First-principles data

| crystal | space group | case | theory | DMFT magnetic-ion character of the band-edge states (lesser of the two edge values, 0 if there is no gap or a broad band defines it) [%] |
|---|---|---|---|---|
| ZrMnBe | Cmcm | double counting: fixed, kelvin: 600 | PBEsol+DMFT at 600 K with a fixed double counting | 0.0 |